Calculated properties

| Crystal | Symmetry | Case | Theory | Remark | Result |
|---|---|---|---|---|---|
| Al<sub>6</sub>Hf<sub>2</sub>ScZr | C2 | - | vdW-DF3-opt2 | doubtful: it includes the strain energy of another functional's geometry | E<sub>form</sub> -0.43 eV per atom |
| HfZr4Se10 | C2/m | neutral Se vacancy (site 1 of 5), 30-atom cell | HSE06+D3(BJ) | doubtful | total spin moment m<sub>s</sub> of the cell 0.500 Bohr magnetons; highest spin moment of any atom 0.059 Bohr magnetons |
| Ir<sub>5</sub>MgW<sub>4</sub> | P4/mmm | tantalum incorporated on the tungsten sublattice (site 1 of 2), 1/16 substitution | DFT (PBEsol) | - | energy of substitution -0.53 eV |
| Ca2PdIn | P4/mmm | (110) surface, 7.4 Å film | DFT (PBEsol) | - | average DOS within approximately ±0.2 eV of the Fermi level 0.767 states/eV per atom |
| CrGa<sub>5</sub>Ti<sub>6</sub> | Immm | (001) surface, t<sub>film</sub> = 18.0 Å | SevenNet-0 (machine-learned potential) | - | specific surface energy 1.43 J/m² |
| Ga<sub>2</sub>SSe<sub>2</sub> | Cm | (010) surface, t<sub>film</sub> = 11.3 Å | HSE06 hybrid DFT | - | specific surface energy 0.26 J/m² |
| AgAlZr | Cmcm | (100) surface, t<sub>film</sub> = 9.3 Å | HISS | doubtful: it includes the strain energy of another functional's geometry | specific surface energy 1.67 J/m² |
| F<sub>2</sub>NbO<sub>8</sub>VZr<sub>2</sub> | Cm | - | LDA+U | doubtful: it includes the strain energy of another functional's geometry | alloy formation enthalpy from the C2/m parent compounds ZrVO<sub>4</sub>F and ZrNbO<sub>4</sub>F -4.993 meV atom⁻¹ |
| pentatitanium trisilicide (Ti<sub>5</sub>Si<sub>3</sub>) | P6<sub>3</sub>/mcm | hafnium incorporated on the titanium sublattice (8-fold site), 1/30 substitution | HSE06 hybrid DFT | - | average DOS within approximately ±0.4 eV of the Fermi level 0.416 states/eV per atom |
| B<sub>3</sub>GaN<sub>2</sub>P<sub>2</sub> | Cm | neutral boron-on-gallium antisite defect (3-fold site), 32-atom supercell, referenced to the pure elements | r²SCAN+rVV10 | - | E<sub>f</sub> 0.00 eV |
| Al<sub>4</sub>GaIn<sub>3</sub>P<sub>8</sub> | P3m1 | germanium incorporated on the aluminum sublattice (site 2 of 4), 1/12 substitution | r²SCAN+D3(BJ) | doubtful | total spin moment m<sub>s</sub> of the cell 0.250 Bohr magnetons; highest spin moment of any atom 0.039 Bohr magnetons |
| BiPd<sub>12</sub>Zn<sub>3</sub> | P4/mmm | aluminum incorporated on the zinc sublattice (site 2 of 2), 1/6 substitution | r²SCAN+SOC | - | average DOS within approximately ±0.4 eV of the Fermi level 0.718 states/eV per atom |
| Pd<sub>2</sub>PtTe<sub>6</sub> | R-3 | (10-10) surface, t<sub>film</sub> = 8.1 Å | DFT (PBEsol) | - | average DOS within approximately ±0.2 eV of the Fermi level 0.558 states/eV per atom |
| I<sub>2</sub>S<sub>2</sub>Zr | P-1 | 2D form, layer count 1 | r²SCAN+D3(BJ) | - | CBM depth below vacuum 4.56 eV |
| PdAuIn4 | P4/mmm | (101) surface, 14.9 Å film | LDA (VWN) | doubtful: it includes the strain energy of another functional's geometry | specific surface energy 0.86 J/m² |
| AlPt<sub>4</sub>Sr<sub>2</sub>Zn<sub>3</sub> | P-4m2 | neutral zinc-on-platinum antisite defect (site 1 of 3), 40-atom supercell, referenced to the pure elements | HSE06 hybrid DFT | doubtful: it includes the strain energy of another functional's geometry | E<sub>f</sub> 1.58 eV |
| CsCl-type cobalt monosilicide | - | - | r²SCAN+rVV10 | - | average DOS within approximately ±0.4 eV of the Fermi level 0.508 states/eV per atom; spin polarization near E<sub>F</sub> -64.59 %; highest spin moment of any atom 0.941 Bohr magnetons |
| HfSeTe | C2/m | 2D form, layer count 1 | DFT-LDA | - | average DOS within approximately ±0.2 eV of the Fermi level 0.162 states/eV per atom |
| HfMoWO9 | P4mm | - | r2SCAN meta-GGA | - | unit cell dimension a 3.844 Å; lattice parameter c 12.05 Å; crystal density 5.615 g/cc; mean nearest-neighbour (NN) spacing 1.889 Å; average distance between Hf and its 5 nearest neighbours 1.987 Å |
| Cs2NiCl5 | I4mm | - | DFT-LDA | - | E<sub>form</sub> -1.50 eV per atom |
| Zn3S2Te | Imm2 | (100) surface, 9.9 Å film | HSE06 hybrid DFT | - | specific surface energy 0.32 J/m² |
| Se<sub>2</sub>SnZn | P6<sub>3</sub>mc | 2D form, layer count 1 | HISS | - | calculated energy gap 2.17 eV |
| Mg<sub>3</sub>Zr<sub>2</sub> | R-3m | - | DFT (PBEsol) | - | average DOS within approximately ±0.4 eV of the Fermi level 0.801 states/eV per atom |
| Ag<sub>2</sub>S<sub>2</sub>Sr | P-3m1 | (0001) surface, t<sub>film</sub> = 20.7 Å | HISS+SOC | - | calculated minimum direct energy gap 2.203 eV |